Compound	Space group	Case	Theory	Remark	Result
monoclinic Ga3AlNAs3	Pm, monoclinic	+0.5% biaxial strain in the (001) plane	MACE-MPA-0+D3(BJ) (machine-learned potential)	without LO-TO splitting	highest phonon wavenumber at q = 0 (without LO–TO splitting) 438 1/cm
Rb2MgCdF6	Fm-3m	+1.5% biaxial strain in the (001) plane	DFT-r2SCAN	-	cell volume per atom 15.4 Å³/atom
trigonal LaSc2NS2	P-3m1, trigonal	-	DFT-r2SCAN	-	lowest zone-center optical phonon frequency (negative if imaginary) 104.2 1/cm
YAP (YAlO3)	-	+2.4% uniaxial strain along [100], other dimensions held	DD-r²SCANH	-	computed electronic band gap 8.61 eV
orthorhombic CsZnI3	Cmc21, orthorhombic	-	DFT-r2SCAN	-	effective mass of electrons 0.38 m0
HgBe4STe4	R3m	-	DFT-PBEsol	-	lowest zone-center optical phonon frequency (negative if imaginary) 19.89 1/cm
KNa4I5	R-3m	-	rMS-RPBEl	-	hole conductivity effective mass (directional harmonic mean) 1.349 m0
tetragonal Ba4AgZn	P4/mmm, tetragonal	-	DFT-PBEsol	-	ΔH_f -0.13 eV/atom
monoclinic Li2LaBiTe4	P2/m, monoclinic	-	DFT-PBEsol	doubtful	hole conductivity effective mass (directional harmonic mean) 0.263 m0
Ti4AlAsN2	P-6m2	-	DFT-PBEsol	-	compression modulus 172 GPa
Ca2AuIn	P4/mmm	-	PET-MAD-S 1.6 (machine-learned potential)	-	lowest zone-center optical phonon frequency (negative if imaginary) 65.30 1/cm
orthorhombic Ba2HfO4	Pbam, orthorhombic	-	DFT-HSE06	-	cell volume per atom 16.8 Å³/atom